With transition-state theory on r2SCAN+rVV10, we obtain for tricarbonyl(2,3-dimethylbutadiene)ruthenium adsorbed on a full inhibitor layer of ethanol (bound by EtOH → C2H5O* + ½ H2; 5.7 per nm²) on bare Ru(0001) slab (10 Pa gas pressure, 1.57 nm² cell) (remark: not checked against measurements; with estimated vibrations) a log10 of the fractional coverage of physisorbed or chemisorbed intact molecules in equilibrium with the gas at 250 °C, not counting reactions of -10.7. Calculations on tetrakis(dimethylamido)titanium adsorbed on a full inhibitor layer of acetic acid (bound by AcOH + OH* → C2H3O2* + H2O; 4.1 per nm²), less one molecule per cell, on a-TiO2 (4.1 OH/nm²) (10 Pa gas pressure, 1.46 nm² cell) with transition-state theory on optB88-vdW//r2SCAN+rVV10 (remark: not checked against measurements; one patch of a glass that a learned potential made; with estimated vibrations) yield a log10 of the fractional coverage of physisorbed or chemisorbed intact molecules in equilibrium with the gas at 250 °C, not counting reactions of -5.2. With transition-state theory on rev-vdW-DF2//r2SCAN+rVV10, we obtain for tetrakis(dimethylamido)hafnium adsorbed on bare (001) face of TiSi2 in the C54 structure (Strukturbericht notation) (10 Pa gas pressure, 1.57 nm² cell) (remark: not checked against measurements; the slab has a lower form) a log10 of the fractional coverage of physisorbed or chemisorbed intact molecules in equilibrium with the gas at 250 °C, not counting reactions of 0.0. Calculations on pentakis(dimethylamido)tantalum adsorbed on a full inhibitor layer of (dimethylamino)trimethylsilane (bound by SiMe3(NMe2) + H* → SiC3H9* + C2H7N; 2.8 per nm²) on a-SiO2 (4.1 OH/nm²) (10 Pa gas pressure, 1.45 nm² cell) with transition-state theory on optB88-vdW//r2SCAN+rVV10 (remark: not checked against measurements; one patch of a glass that a learned potential made; the slab has a lower form; with estimated vibrations) yield a log10 of the fractional coverage of physisorbed or chemisorbed intact molecules in equilibrium with the gas at 250 °C, not counting reactions of -7.6. Calculations on tricarbonyl(trimethylenemethane)ruthenium adsorbed on a full inhibitor layer of ethanol (bound by EtOH → C2H5O* + ½ H2; 6.7 per nm²), less one molecule per cell, on bare W(110) slab (10 Pa gas pressure, 1.48 nm² cell) with transition-state theory on r2SCAN+rVV10 (remark: not checked against measurements; it binds more strongly between the inhibitors; the reference layer relaxed to a lower form; with estimated vibrations) yield a log10 of the fractional coverage of physisorbed or chemisorbed intact molecules in equilibrium with the gas at 250 °C, not counting reactions of -10.5. With transition-state theory on r2SCAN+rVV10, we obtain for MoCl5 adsorbed on a full inhibitor layer of pinacolborane (bound by HBpin + H* → BC6H12O2* + H2; 1.7 per nm²) on amorphous Si3N4 surface with 4.3 NH2 nm⁻² and 4.3 NH nm⁻² (10 Pa gas pressure, 1.16 nm² cell) (remark: not checked against measurements; one patch of a glass that a learned potential made; the slab has a lower form; with estimated vibrations) a log10 of the fractional coverage of physisorbed or chemisorbed intact molecules in equilibrium with the gas at 400 °C, not counting reactions of -6.6. With transition-state theory on optB88-vdW//r2SCAN+rVV10, we obtain for bis(cyclopentadienyl)cobalt adsorbed on a full inhibitor layer of aniline (bound by aniline → C6H6N* + ½ H2; 5.4 per nm²) on bare Cu(111) slab (10 Pa gas pressure, 1.48 nm² cell) (remark: not checked against measurements; with estimated vibrations) a log10 of the fractional coverage of physisorbed or chemisorbed intact molecules in equilibrium with the gas at 250 °C, not counting reactions of -5.9. With transition-state theory on rev-vdW-DF2//r2SCAN+rVV10, we obtain for tetrakis(dimethylamido)hafnium adsorbed on bare Mo(110) slab (10 Pa gas pressure, 1.12 nm² cell) (remark: this method missed its lab check on desorption) a log10 of the fractional coverage of physisorbed or chemisorbed intact molecules in equilibrium with the gas at 250 °C, not counting reactions of 0.0. Calculations on tetrakis(dimethylamido)hafnium adsorbed on a full inhibitor layer of methanethiol (bound by MeSH + OH* → CH3S* + H2O; 3.3 per nm²), less one molecule per cell, on a-HfO2 (6.7 OH/nm²) (10 Pa gas pressure, 1.19 nm² cell) with transition-state theory on HSE06-D3(BJ)//r2SCAN+rVV10 (remark: not checked against measurements; one patch of a glass that a learned potential made; with estimated vibrations) yield a log10 of the fractional coverage of physisorbed or chemisorbed intact molecules in equilibrium with the gas at 250 °C, not counting reactions of -1.7. Calculations on isopropoxodimethylaluminium adsorbed on a full inhibitor layer of aniline (bound by aniline + OH* → C6H6N* + H2O; 4.5 per nm²) on a-Al2O3 (7.2 OH/nm²) (10 Pa gas pressure, 1.11 nm² cell) with transition-state theory on ωB97M-V//r2SCAN+rVV10 (remark: not checked against measurements; one patch of a glass that a learned potential made; the slab has a lower form; with estimated vibrations) yield a log10 of the fractional coverage of physisorbed or chemisorbed intact molecules in equilibrium with the gas at 250 °C, not counting reactions of -8.5. With transition-state theory on HSE06-D3(BJ)//r2SCAN+rVV10, we obtain for MoOCl4 adsorbed on SiC (4H polytype, (0001) surface, one H bound to each top Si) (10 Pa gas pressure, 0.98 nm² cell) (remark: not checked against measurements; an electron probably moves on adsorption; on the hexagonally stacked one of this polytype's two terraces) a log10 of the fractional coverage of physisorbed or chemisorbed intact molecules in equilibrium with the gas at 250 °C, not counting reactions of -7.2. With transition-state theory on HSE06-D3(BJ)//r2SCAN+rVV10, we obtain for H2O adsorbed on a full inhibitor layer of butanethiol (bound by BuSH + OH* → C4H9S* + H2O; 3.0 per nm²) on hydroxylated m-ZrO2(-111), bridging OH coverage 4.5 nm⁻² (10 Pa gas pressure, 1.33 nm² cell) (remark: r2SCAN+rVV10 missed its lab check on layers' densities and losses) a log10 of the fractional coverage of physisorbed or chemisorbed intact molecules in equilibrium with the gas at 250 °C, not counting reactions of -4.1. With transition-state theory on rev-vdW-DF2//r2SCAN+rVV10, we obtain for bis(acetylacetonato)dioxomolybdenum adsorbed on AlN(0001) with 3/4 ML NH2 and 1/4 ML NH3 on the top-layer Al atoms (10 Pa gas pressure, 1.00 nm² cell) (remark: not checked against measurements; crowded by its periodic images; the polar slab has an unscreened field) a log10 of the fractional coverage of physisorbed or chemisorbed intact molecules in equilibrium with the gas at 250 °C, not counting reactions of -7.3. Calculations on tetrakis(dimethylamido)zirconium adsorbed on TiN(111) with θ(O) = 1 at the next N sites and θ(H) = 1/3 on top of the O (10 Pa gas pressure, 0.93 nm² cell) with transition-state theory on optB88-vdW//r2SCAN+rVV10 (remark: not checked against measurements; a lower, reacted state exists) yield a log10 of the fractional coverage of physisorbed or chemisorbed intact molecules in equilibrium with the gas at 250 °C, not counting reactions of -7.6.